Simulation summary

Formula & Space group & Case & Functional & Remark & Result \\
\hline
an extra Au atom in organosilicate glass (SiCOH) with CH2 as a quarter of its bridges & - & charge +2, Fermi level at mid-gap, mean over cells' lowest sites & HSE06 on r2SCAN geometries & not checked against measurements; the glass is a bond-switching model; charge or spin leaves the guest in some cells; an electronic state is unsure & E_sol vs. isolated Au atom 3.60 eV \\
Nb4N3 & I4/mmm & Sn on N's site, the lowest of the inequivalent sites, rich limits set by the pure elements or spontaneous vacancies, ignoring other compounds & PBEsol on r2SCAN geometries & not checked against measurements & heat of solution of bulk tin at the Nb-rich limit 7.19 eV; heat of solution of bulk tin at the N-rich limit 9.91 eV \\
Si1 Ti1 & Pnma, orthorhombic & Ni_Ti, chemical potentials bounded by the elemental phases or spontaneous vacancy formation, competing compounds not considered & RPBE on r2SCAN geometries & not checked against measurements & heat of solution of bulk nickel at the Ti-rich limit 2.13 eV; heat of solution of bulk nickel at the Si-rich limit 0.65 eV \\
Rh_i in amorphous Sc2O3 & - & charge -1, Fermi level at the gap centre, ⟨lowest-energy site⟩ averaged over the simulation cells & HSE06 on r2SCAN geometries & not checked against measurements; a learned potential made the glass; the glass settled further in some cells & E_sol vs. isolated Rh atom -1.13 eV \\
IrSi & Pnma & V on Si's site & DFT-r2SCAN & not checked against measurements & dissolution energy of V with elemental bulk V and Si as reference states 1.29 eV \\
an extra Sr atom in amorphous Si2N2O & - & charge +1, Fermi level at mid-gap, mean over cells' lowest sites & PBEsol on r2SCAN geometries & not checked against measurements; a learned potential made the glass; charge or spin leaves the guest in some cells; the guest binds to a flaw of the glass in some cells; this method may prefer other sites & formation energy in the Sr-rich limit (bulk Sr reference) -1.65 eV; E_sol vs. isolated Sr atom -3.46 eV \\
Ni2Si & Pnma & Y on Ni's site, the lowest of the inequivalent sites, rich limits set by the pure elements or spontaneous vacancies, ignoring other compounds & PBEsol on r2SCAN geometries & not checked against measurements & heat of solution of bulk yttrium at the Ni-rich limit 2.14 eV; heat of solution of bulk yttrium at the Si-rich limit 1.20 eV \\
N1 V1 & P-6m2, hexagonal & Ti_i & optB86b-vdW on r2SCAN geometries & not checked against measurements; it pushes an atom of V off its site & Ti defect formation energy (reference: elemental bulk Ti) 8.66 eV \\
C1 Mo2 & Pbcn, orthorhombic & Be_i & RPBE on r2SCAN geometries & not checked against measurements & Be defect formation energy (reference: elemental bulk Be) 1.69 eV \\
Ni3 Si1 & Pm-3m, cubic & Ta_Si, chemical potentials bounded by the elemental phases or spontaneous vacancy formation, competing compounds not considered & optB86b-vdW on r2SCAN geometries & not checked against measurements & heat of solution of bulk tantalum at the Ni-rich limit -1.25 eV; heat of solution of bulk tantalum at the Si-rich limit 0.56 eV \\
Hf1 N1 & Fm-3m, cubic & vanadium interstitial defect & RPBE on r2SCAN geometries & not checked against measurements & V defect formation energy (reference: elemental bulk V) 8.19 eV \\
an extra Ti atom in amorphous Pd80Si20 & - & relaxed from the largest voids, mean over sites & RPBE on r2SCAN geometries & not checked against measurements; a learned potential made the glass & formation energy in the Ti-rich limit (bulk Ti reference) -1.10 eV \\
NiSi2 & Fm-3m & Ti on Si's site, rich limits set by the pure elements or spontaneous vacancies, ignoring other compounds & optB86b-vdW on r2SCAN geometries & not checked against measurements & heat of solution of bulk titanium at the Ni-rich limit -1.11 eV; heat of solution of bulk titanium at the Si-rich limit -0.62 eV \\
PtAl2 & Fm-3m & Bi on Al's site & RPBE on r2SCAN geometries & not checked against measurements & dissolution energy of Bi with elemental bulk Bi and Al as reference states 1.85 eV \\
Al3 Ni2 & P-3m1, trigonal & Mo_Ni & RPBE on r2SCAN geometries & not checked against measurements & dissolution energy of Mo with elemental bulk Mo and Ni as reference states 2.94 eV \\
Al1 Ru1 & Pm-3m, cubic & vanadium incorporated on the Al sublattice, chemical potentials bounded by the elemental phases or spontaneous vacancy formation, competing compounds not considered & optB86b-vdW on r2SCAN geometries & not checked against measurements & heat of solution of bulk vanadium at the Ru-rich limit -1.26 eV; heat of solution of bulk vanadium at the Al-rich limit 0.00 eV \\
Mo1 Si2 & I4/mmm, tetragonal & Nb_Mo, chemical potentials bounded by the elemental phases or spontaneous vacancy formation, competing compounds not considered & DFT-r2SCAN & not checked against measurements; may not be converged with the cell's size & heat of solution of bulk niobium at the Mo-rich limit 0.17 eV; heat of solution of bulk niobium at the Si-rich limit -1.24 eV \\
HfC & Fm-3m & interstitial Na & RPBE on r2SCAN geometries & not checked against measurements & Na defect formation energy (reference: elemental bulk Na) 8.94 eV \\
Ni_i in amorphous Al3O3N & - & charge state 0, averaged over the lowest-energy site in each cell & DFT-r2SCAN & not checked against measurements; a learned potential made the glass & formation energy in the Ni-rich limit (bulk Ni reference) 2.11 eV; E_sol vs. isolated Ni atom -2.49 eV \\
Ir1 O2 & P42/mnm, tetragonal & Zn_Ir, chemical potentials bounded by the elemental phases or spontaneous vacancy formation, competing compounds not considered & DFT-r2SCAN & not checked against measurements & heat of solution of bulk zinc at the Ir-rich limit -0.86 eV; heat of solution of bulk zinc at the O-rich limit -3.72 eV \\
non-crystalline MgAl2O4 & - & one triplet O2 molecule, deepest energy well in a single cell, centered 2.6 Å from the closest atom of the undisturbed matrix, with a closest contact of 2.45 Å between O and Mg & rev-vdW-DF2 on r2SCAN+rVV10 geometries & not checked against measurements; a learned potential made the glass; the search can miss sites where the gas takes an electron or reacts & E(host + dissolved gas) − E(host) − E(free gas) 0.48 eV \\
N1 Ta2 & P-31m, trigonal & Ar_i, lowest-energy site, relative to Ar gas & RPBE on rescaled r2SCAN geometries & not checked against measurements; the lowest interstitial has a host atom off its site, which may take a high barrier to reach; in the undisturbed crystal it would dissolve less, bind to vacancies more strongly and perhaps move faster & energy of solution ΔE_sol (ZPE not included) 12.10 eV; ΔE_sol (with r2SCAN ZPE correction) 12.15 eV \\
Al1 C1 V2 & P63/mmc, hexagonal & Ta_V & DFT-r2SCAN & not checked against measurements & dissolution energy of Ta with elemental bulk Ta and V as reference states 0.26 eV \\
Si2 Zr1 & Cmcm, orthorhombic & Y_Zr & optB86b-vdW on r2SCAN geometries & not checked against measurements & dissolution energy of Y with elemental bulk Y and Zr as reference states 0.38 eV \\
Nb & Im-3m, cubic & Pd_i & optB86b-vdW on r2SCAN geometries & not checked against measurements & Pd defect formation energy (reference: elemental bulk Pd) 2.65 eV \\
La_i in amorphous Ir45Ta55 & - & largest interstitial voids as initial sites, relaxed, arithmetic mean over sites & RPBE on r2SCAN geometries & not checked against measurements; a learned potential made the glass & formation energy in the La-rich limit (bulk La reference) 1.87 eV \\
Ti2AlN & P63/mmc & interstitial Cd & RPBE on r2SCAN geometries & not checked against measurements; it pushes an atom of Al off its site & Cd defect formation energy (reference: elemental bulk Cd) 3.05 eV \\
Ga_i in amorphous Zn2SiO4 & - & charge +3, Fermi level at the gap centre, ⟨lowest-energy site⟩ averaged over the simulation cells & PBEsol on r2SCAN geometries & not checked against measurements; a learned potential made the glass & formation energy in the Ga-rich limit (bulk Ga reference) -1.63 eV; E_sol vs. isolated Ga atom -4.70 eV \\
non-crystalline CaMgSi2O6 & - & one N2 molecule, deepest energy well in a single cell, centered 2.26 Å from the closest atom of the undisturbed matrix, with a closest contact of 2.43 Å between N and O & rev-vdW-DF2 on r2SCAN+rVV10 geometries & not checked against measurements; a learned potential made the glass & E(host + dissolved gas) − E(host) − E(free gas) 0.68 eV \\
B2 Hf1 & P6/mmm, hexagonal & Pt_B & DFT-r2SCAN & not checked against measurements; may not be converged with the cell's size & dissolution energy of Pt with elemental bulk Pt and B as reference states 3.90 eV \\
N1 Nb2 & P-31m, trigonal & Cr_Nb & DFT-r2SCAN & not checked against measurements & dissolution energy of Cr with elemental bulk Cr and Nb as reference states 1.48 eV \\
NbSi2 & P6222 & Ca on Si's site & RPBE on r2SCAN geometries & not checked against measurements & dissolution energy of Ca with elemental bulk Ca and Si as reference states 3.39 eV \\